Calculated properties

With rev-vdW-DF2, we obtain for adsorbed Al(Me-amd)(C2H5) on Al3Sc(111) with Al/Sc termination (Me-amd: N,N'-dimethylacetamidinate) a shortest aluminum-aluminum bond from adsorbate to surface of 2.75 Å, a shortest Al–Sc bond length between adsorbate and surface of 3.03 Å, a shortest N–Sc bond length between adsorbate and surface of 2.44 Å, a d_max(Al-C) within the adsorbate of 2.43 Å, a longest C-C bond length in the adsorbate of 1.53 Å and a d_max(Al-N) within the adsorbate of 2.00 Å.